Simulation summary

Experiment gives KBrO3 (R3m) a density of 3.27 g/cm³ (hexagonal, 298 K). We ran r²SCAN on potassium bromate (#160) and found that its ρ is 3.28 g cm⁻³ and its cohesive energy is 2.81 eV per atom.

When NiN2O2F4 (C2/m) (start: HSE06) is calculated with spin-polarised G₀W₀@HSE06, the HSE06+G0W0 offset of the lowest empty d level above the conduction band minimum is 4.11 eV.